| compound | space group | method | result |
|---|---|---|---|
| AgNiIrF6 | P-31c | r²SCAN+U | average second-order on-site IFC of Ag atoms 56 N/m; average second-order on-site IFC of Ni atoms 227 N/m; average second-order on-site IFC of Ir atoms 624 N/m; average second-order on-site IFC of F atoms 140 N/m |
| CaCu4P2 | P4_2/mnm | r²SCAN | average second-order on-site IFC of Ca atoms 109 N/m; average second-order on-site IFC of Cu atoms 79 N/m; average second-order on-site IFC of P atoms 146 N/m |